At the DFT (r2SCAN) level, LaScPt2Sn2 (P-3m1) shows an interband ε2 (0.5 eV) of 15, an interband ε2 (0.75 eV) of 24, an interband ε2 (1 eV) of 22, an interband ε2 (1.25 eV) of 22, an interband ε2 (1.5 eV) of 16 and an interband ε2 (2 eV) of 14.

According to DFT (r2SCAN), BaCaPd8B2 (P6/mmm) has an interband ε2 (0.5 eV) of 64, an interband ε2 (0.75 eV) of 48, an interband ε2 (1 eV) of 31, an interband ε2 (1.25 eV) of 22, an interband ε2 (1.5 eV) of 22 and an interband ε2 (2 eV) of 17.

At the DFT (r2SCAN) level, CaHfAu4 (P4/mmm) shows an interband ε2 (0.5 eV) of 40, an interband ε2 (0.75 eV) of 26, an interband ε2 (1 eV) of 22, an interband ε2 (1.25 eV) of 23, an interband ε2 (1.5 eV) of 25 and an interband ε2 (2 eV) of 12.

According to DFT (r2SCAN), Ba2SrMg2In2 (R-3m) has an interband ε2 (3 eV) of 11 and an interband ε2 (5 eV) of 2.5.

At the DFT (r2SCAN) level, Ti2MoAu2 (Cmmm) shows an interband ε2 (0.5 eV) of 60, an interband ε2 (0.75 eV) of 34, an interband ε2 (1 eV) of 32, an interband ε2 (1.25 eV) of 36, an interband ε2 (1.5 eV) of 33 and an interband ε2 (2 eV) of 33.

At the DFT (r2SCAN) level, Zr2In3 (Fdd2) shows an interband ε2 (3 eV) of 15 and an interband ε2 (5 eV) of 13.

At the r²SCAN+rVV10 level, InSnSb (P3m1) shows an interband ε2 (3 eV) of 7.9 and an interband ε2 (5 eV) of 3.9.

According to DFT (r2SCAN), HfNi3 (R-3m) has an interband ε2 (3 eV) of 20 and an interband ε2 (5 eV) of 9.3.

According to DFT (r2SCAN), Sc2Pd4GaSn (R-3m) has an interband ε2 (0.5 eV) of 61, an interband ε2 (0.75 eV) of 37, an interband ε2 (1 eV) of 27, an interband ε2 (1.25 eV) of 15, an interband ε2 (1.5 eV) of 24 and an interband ε2 (2 eV) of 7.7.

According to r²SCAN+rVV10, KEuGeS4 (P21) has an interband ε2 (0.5 eV) of 5.7, an interband ε2 (0.75 eV) of 3.8, an interband ε2 (1 eV) of 3.0, an interband ε2 (1.25 eV) of 2.3, an interband ε2 (1.5 eV) of 1.2 and an interband ε2 (2 eV) of 0.77.

At the DFT (r2SCAN) level, Pd2CuIn (Pmmn) shows an interband ε2 (3 eV) of 7.6 and an interband ε2 (5 eV) of 6.1.

According to DFT (r2SCAN), Zr3Pd12Al (P4/mmm) has an interband ε2 (0.5 eV) of 17, an interband ε2 (0.75 eV) of 18, an interband ε2 (1 eV) of 14, an interband ε2 (1.25 eV) of 20, an interband ε2 (1.5 eV) of 29 and an interband ε2 (2 eV) of 45.

At the r²SCAN+rVV10 level, AuTeO4 (Cmmm) shows an interband ε2 (3 eV) of 3.3 and an interband ε2 (5 eV) of 2.2.

At the DFT (r2SCAN) level, TaW8Mo3 (C2/m) shows an interband ε2 (0.5 eV) of 30, an interband ε2 (0.75 eV) of 28, an interband ε2 (1 eV) of 25, an interband ε2 (1.25 eV) of 26, an interband ε2 (1.5 eV) of 28 and an interband ε2 (2 eV) of 27.

At the DFT (r2SCAN) level, La2Pt4Ge3P (P-4m2) shows an interband ε2 (3 eV) of 9.9 and an interband ε2 (5 eV) of 8.5.

At the DFT (r2SCAN) level, Sc2Hf5Zr5 (C2/m) shows an interband ε2 (0.5 eV) of 72, an interband ε2 (0.75 eV) of 42, an interband ε2 (1 eV) of 39, an interband ε2 (1.25 eV) of 32, an interband ε2 (1.5 eV) of 24 and an interband ε2 (2 eV) of 15.

At the DFT (r2SCAN) level, CaNi4In2 (I4/mcm) shows an interband ε2 (0.5 eV) of 60, an interband ε2 (0.75 eV) of 53, an interband ε2 (1 eV) of 35, an interband ε2 (1.25 eV) of 27, an interband ε2 (1.5 eV) of 18 and an interband ε2 (2 eV) of 14.

At the r²SCAN+rVV10 level, Sr4Pt (Cmce) shows an interband ε2 (0.5 eV) of 59, an interband ε2 (0.75 eV) of 44, an interband ε2 (1 eV) of 29, an interband ε2 (1.25 eV) of 20, an interband ε2 (1.5 eV) of 14 and an interband ε2 (2 eV) of 6.9.

According to DFT (r2SCAN), BaPd2Ga (P63/mmc) has an interband ε2 (0.5 eV) of 61, an interband ε2 (0.75 eV) of 30, an interband ε2 (1 eV) of 18, an interband ε2 (1.25 eV) of 12, an interband ε2 (1.5 eV) of 7.7 and an interband ε2 (2 eV) of 8.2.

According to DFT (r2SCAN), Ba3Ni4Ga2 (C2/m) has an interband ε2 (0.5 eV) of 62, an interband ε2 (0.75 eV) of 34, an interband ε2 (1 eV) of 26, an interband ε2 (1.25 eV) of 21, an interband ε2 (1.5 eV) of 16 and an interband ε2 (2 eV) of 14.

According to DFT (r2SCAN), LaCo2Al2B (P4/mmm) has an interband ε2 (3 eV) of 13 and an interband ε2 (5 eV) of 8.0.

At the DFT (r2SCAN) level, NdNi2Ge2 (I4/mmm) shows an interband ε2 (3 eV) of 9.5 and an interband ε2 (5 eV) of 10.

According to DFT (r2SCAN), CaLa2In3 (P-3m1) has an interband ε2 (3 eV) of 7.6 and an interband ε2 (5 eV) of 5.3.

According to DFT (r2SCAN), TaFe4Cu (F-43m) has an interband ε2 (3 eV) of 16 and an interband ε2 (5 eV) of 11.

According to DFT (r2SCAN), Y2Zn3In (Fmmm) has an interband ε2 (0.5 eV) of 59, an interband ε2 (0.75 eV) of 32, an interband ε2 (1 eV) of 16, an interband ε2 (1.25 eV) of 21, an interband ε2 (1.5 eV) of 21 and an interband ε2 (2 eV) of 10.

According to DFT (r2SCAN), BaNi2Ga3 (Cmcm) has an interband ε2 (0.5 eV) of 79, an interband ε2 (0.75 eV) of 49, an interband ε2 (1 eV) of 29, an interband ε2 (1.25 eV) of 24, an interband ε2 (1.5 eV) of 18 and an interband ε2 (2 eV) of 16.

At the DFT (r2SCAN) level, In7Te (Fm-3m) shows an interband ε2 (0.5 eV) of 140, an interband ε2 (0.75 eV) of 113, an interband ε2 (1 eV) of 65, an interband ε2 (1.25 eV) of 45, an interband ε2 (1.5 eV) of 39 and an interband ε2 (2 eV) of 29.

According to DFT (r2SCAN), TiPd2Pt9 (P4/mmm) has an interband ε2 (3 eV) of 15 and an interband ε2 (5 eV) of 5.1.

According to DFT (r2SCAN), La2SnGe (P21/m) has an interband ε2 (3 eV) of 15 and an interband ε2 (5 eV) of 8.2.

At the DFT (r2SCAN) level, BaRhIrB2 (I-4m2) shows an interband ε2 (3 eV) of 9.0 and an interband ε2 (5 eV) of 6.7.

At the DFT (r2SCAN) level, RhCu (P4/nmm) shows an interband ε2 (3 eV) of 14 and an interband ε2 (5 eV) of 5.0.

According to DFT (r2SCAN), Ni2AgIn2 (P4/mbm) has an interband ε2 (0.5 eV) of 45, an interband ε2 (0.75 eV) of 22, an interband ε2 (1 eV) of 12, an interband ε2 (1.25 eV) of 12, an interband ε2 (1.5 eV) of 15 and an interband ε2 (2 eV) of 21.